Calculated properties

r2SCAN+rVV10 gives Ge(111):H with one H on every top-layer Ge atom, plus 1.6 adsorbed H per nm² (in-plane supercell area: 1.25 nm2) (remark: a rebuilt layer, which a real surface needn't reach; from a provisional projection) a mean ICOHP of the intact back bonds to Ge before the modification (surface Ge bonded to 1 H of the added atoms) of -5.27 eV and a mean ICOHP of the intact back bonds to Ge after the modification (surface Ge bonded to 1 H of the added atoms) of -5.27 eV.